We ran rev-vdW-DF2 on monoclinic SiMo₄Ge₇ (Pm, monoclinic) and found that its density of states within about 0.4 eV of the Fermi level is 0.150 states/eV per atom.